First-principles data

Calculations on CaPd2Al2 (space group I4/mmm) with r²SCAN yield a permittivity at 633 nm (ε1) of -14 and a permittivity at 633 nm (ε2) of 8.4.